With HSE06 + SOC, we obtain for n-type conduction in NbCoSn half-Heusler a maximum PF/τ at 300 K of 12 ×10¹⁰ W/(m K² s), a maximum PF/τ at 600 K of 37 ×10¹⁰ W/(m K² s) and a maximum PF/τ at 900 K of 69 ×10¹⁰ W/(m K² s).

Calculations on electrons in SiSeS (space group P21/c) with HSE06 + SOC yield a maximum PF/τ at 300 K of 23 ×10¹⁰ W/(m K² s), a maximum PF/τ at 600 K of 48 ×10¹⁰ W/(m K² s) and a maximum PF/τ at 900 K of 70 ×10¹⁰ W/(m K² s).

Calculations on electrons in monoclinic Cu2SiS3 (space group Cc) with r2SCAN + SOC yield a largest ratio of power factor to scattering time at 300 K with a thermopower of at least 100 μV/K in magnitude of 12 ×10¹⁰ W/(m K² s).

Calculations on n-type conduction in ordered BeTe₀.₆Se₀.₄ (space group I4̄m2) with r2SCAN + SOC yield a maximum PF/τ at 300 K of 6.6 ×10¹⁰ W/(m K² s), a maximum PF/τ at 600 K of 20 ×10¹⁰ W/(m K² s) and a maximum PF/τ at 900 K of 38 ×10¹⁰ W/(m K² s).

Calculations on n-type conduction in Mg₂PdO₄ (space group Cmmm) with r2SCAN + SOC yield a maximum PF/τ at 300 K of 19 ×10¹⁰ W/(m K² s), a maximum PF/τ at 600 K of 47 ×10¹⁰ W/(m K² s) and a maximum PF/τ at 900 K of 66 ×10¹⁰ W/(m K² s).

Calculations on n-type conduction in rock salt hafnium monocarbide with r2SCAN + SOC (remark: The undoped crystal's own electrons and holes change the coefficient by 10 μV/K or more up to 10²¹ per cm³ at 300 K, up to 10²¹ at 600 K and up to 10²¹ at 900 K, and the second set's often at heavier doping and lower temperature too. Those values hang on the overlap, and on giving electrons and holes the same relaxation time. r2SCAN can close a real gap. HSE06 gives these bands no gap) yield a maximum PF/τ at 300 K of 3.3 ×10¹⁰ W/(m K² s), a maximum PF/τ at 600 K of 11 ×10¹⁰ W/(m K² s) and a maximum PF/τ at 900 K of 20 ×10¹⁰ W/(m K² s).

With HSE06 + SOC, we obtain for positive charge carriers (holes) in HPC-bismuth trioxide a maximum PF/τ at 300 K of 14 ×10¹⁰ W/(m K² s), a maximum PF/τ at 600 K of 21 ×10¹⁰ W/(m K² s) and a maximum PF/τ at 900 K of 27 ×10¹⁰ W/(m K² s).

With HSE06 + SOC, we obtain for n-type conduction in Ag₂GeTe₂Se (space group Cmc2₁) a maximum PF/τ at 300 K of 6.3 ×10¹⁰ W/(m K² s), a maximum PF/τ at 600 K of 14 ×10¹⁰ W/(m K² s) and a maximum PF/τ at 900 K of 18 ×10¹⁰ W/(m K² s).

With r2SCAN + SOC, we obtain for positive charge carriers (holes) in ZnHfN₂ (space group I4̄2d) a maximum PF/τ at 300 K of 34 ×10¹⁰ W/(m K² s), a maximum PF/τ at 600 K of 53 ×10¹⁰ W/(m K² s) and a maximum PF/τ at 900 K of 56 ×10¹⁰ W/(m K² s).

With HSE06 + SOC, we obtain for n-type conduction in ordered Cd₀.₅Zn₀.₅Te (space group Cm) a maximum PF/τ at 300 K of 1.3 ×10¹⁰ W/(m K² s), a maximum PF/τ at 600 K of 3.5 ×10¹⁰ W/(m K² s) and a maximum PF/τ at 900 K of 7.3 ×10¹⁰ W/(m K² s).

With r2SCAN + SOC, we obtain for n-type conduction in SrBiVO₅ (space group P1̄) a maximum PF/τ at 300 K of 11 ×10¹⁰ W/(m K² s), a maximum PF/τ at 600 K of 16 ×10¹⁰ W/(m K² s) and a maximum PF/τ at 900 K of 15 ×10¹⁰ W/(m K² s).

With r2SCAN + SOC, we obtain for positive charge carriers (holes) in SrAg₂O₄ (space group I4₁/a) (remark: The undoped crystal's own electrons and holes change the coefficient by 10 μV/K or more up to 10¹⁹ per cm³ at 900 K, and the second set's often at heavier doping and lower temperature too. Those values hang on the gap, and on giving electrons and holes the same relaxation time. r2SCAN usually makes a gap too narrow. HSE06 gives these bands a gap of 2.47 eV; The holes are so heavy that they may hop rather than move in bands, which the calculation assumes) a maximum PF/τ at 300 K of 19 ×10¹⁰ W/(m K² s), a maximum PF/τ at 600 K of 24 ×10¹⁰ W/(m K² s) and a maximum PF/τ at 900 K of 26 ×10¹⁰ W/(m K² s).

Calculations on positive charge carriers (holes) in Ti₇Sn₃O₂₀ (space group Cmmm) with r2SCAN + SOC yield a largest ratio of power factor to scattering time at 300 K with a thermopower of at least 100 μV/K in magnitude of 4.5 ×10¹⁰ W/(m K² s).

With HSE06 + SOC, we obtain for n-type conduction in C₂H₃AgN₄ (space group C2/c) a maximum PF/τ at 300 K of 5.1 ×10¹⁰ W/(m K² s), a maximum PF/τ at 600 K of 11 ×10¹⁰ W/(m K² s) and a maximum PF/τ at 900 K of 14 ×10¹⁰ W/(m K² s).

With HSE06 + SOC, we obtain for positive charge carriers (holes) in HgCdTeSe (space group R3m) a maximum PF/τ at 300 K of 3.2 ×10¹⁰ W/(m K² s), a maximum PF/τ at 600 K of 9.5 ×10¹⁰ W/(m K² s) and a maximum PF/τ at 900 K of 16 ×10¹⁰ W/(m K² s).

Calculations on positive charge carriers (holes) in magnesium zirconium trioxide (MgZrO₃) (space group R3̄) with r2SCAN + SOC yield a maximum PF/τ at 300 K of 34 ×10¹⁰ W/(m K² s), a maximum PF/τ at 600 K of 34 ×10¹⁰ W/(m K² s) and a maximum PF/τ at 900 K of 32 ×10¹⁰ W/(m K² s).

With HSE06 + SOC, we obtain for holes in Ag2SnSiS4 (space group Pmn21) a maximum PF/τ at 300 K of 23 ×10¹⁰ W/(m K² s), a maximum PF/τ at 600 K of 46 ×10¹⁰ W/(m K² s) and a maximum PF/τ at 900 K of 64 ×10¹⁰ W/(m K² s).

Calculations on positive charge carriers (holes) in TiPtSi (space group Pnma) with r2SCAN + SOC (remark: The undoped crystal's own electrons and holes change the coefficient by 10 μV/K or more up to 10²¹ per cm³ at 300 K, up to 10²¹ at 600 K and up to 10²¹ at 900 K, and the second set's often at heavier doping and lower temperature too. Those values hang on the overlap, and on giving electrons and holes the same relaxation time. HSE06 gives these bands no gap) yield a maximum PF/τ at 300 K of 10 ×10¹⁰ W/(m K² s), a maximum PF/τ at 600 K of 11 ×10¹⁰ W/(m K² s) and a maximum PF/τ at 900 K of 5.7 ×10¹⁰ W/(m K² s).

With r2SCAN + SOC, we obtain for positive charge carriers (holes) in AgPdO₂ (space group P2/m) (remark: The undoped crystal's own electrons and holes change the coefficient by 10 μV/K or more up to 10¹⁸ per cm³ at 300 K, up to 10²⁰ at 600 K and up to 10²¹ at 900 K, and the second set's often at heavier doping and lower temperature too. Those values, of which some even have their sign reversed, hang on the gap, and on giving electrons and holes the same relaxation time. r2SCAN usually makes a gap too narrow. HSE06 gives these bands a gap of 1.23 eV) a maximum PF/τ at 300 K of 12 ×10¹⁰ W/(m K² s), a maximum PF/τ at 600 K of 27 ×10¹⁰ W/(m K² s) and a maximum PF/τ at 900 K of 34 ×10¹⁰ W/(m K² s).

Calculations on n-type conduction in TeSe₂ (space group R3̄m) with r2SCAN + SOC (remark: The undoped crystal's own electrons and holes change the coefficient by 10 μV/K or more up to 10¹⁸ per cm³ at 300 K, up to 10¹⁹ at 600 K and up to 10¹⁹ at 900 K, and the second set's often at heavier doping and lower temperature too. Those values hang on the gap, and on giving electrons and holes the same relaxation time. r2SCAN usually makes a gap too narrow. HSE06 gives these bands a gap of 0.25 eV) yield a maximum PF/τ at 300 K of 8.8 ×10¹⁰ W/(m K² s), a maximum PF/τ at 600 K of 22 ×10¹⁰ W/(m K² s) and a maximum PF/τ at 900 K of 35 ×10¹⁰ W/(m K² s).

With r2SCAN + SOC, we obtain for n-type conduction in Cu₄TiTe₄ (space group I4̄2m) (remark: The undoped crystal's own electrons and holes change the coefficient by 10 μV/K or more up to 10¹⁹ per cm³ at 900 K, and the second set's often at heavier doping and lower temperature too. Those values hang on the gap, and on giving electrons and holes the same relaxation time. r2SCAN usually makes a gap too narrow. HSE06 gives these bands a gap of 1.47 eV) a maximum PF/τ at 300 K of 10 ×10¹⁰ W/(m K² s), a maximum PF/τ at 600 K of 23 ×10¹⁰ W/(m K² s) and a maximum PF/τ at 900 K of 35 ×10¹⁰ W/(m K² s).

Calculations on holes in pyrite-type SiAs2 (space group Pa-3) with HSE06 + SOC yield a maximum PF/τ at 300 K of 0.76 ×10¹⁰ W/(m K² s), a maximum PF/τ at 600 K of 2.2 ×10¹⁰ W/(m K² s) and a maximum PF/τ at 900 K of 3.2 ×10¹⁰ W/(m K² s).

With r2SCAN + SOC, we obtain for electrons in BaPd(PO4)2 (space group C2/m) (remark: The undoped crystal's own electrons and holes change the coefficient by 10 μV/K or more up to 10¹⁸ per cm³ at 900 K, and the second set's often at heavier doping and lower temperature too. Those values hang on the gap, and on giving electrons and holes the same relaxation time. r2SCAN usually makes a gap too narrow. HSE06 gives these bands a gap of 2.62 eV) a maximum PF/τ at 300 K of 18 ×10¹⁰ W/(m K² s), a maximum PF/τ at 600 K of 30 ×10¹⁰ W/(m K² s) and a maximum PF/τ at 900 K of 35 ×10¹⁰ W/(m K² s).

Calculations on n-type conduction in Cu₃TaTe₂Se₂ (space group Cmm2) with HSE06 + SOC yield a maximum PF/τ at 300 K of 15 ×10¹⁰ W/(m K² s), a maximum PF/τ at 600 K of 30 ×10¹⁰ W/(m K² s) and a maximum PF/τ at 900 K of 36 ×10¹⁰ W/(m K² s).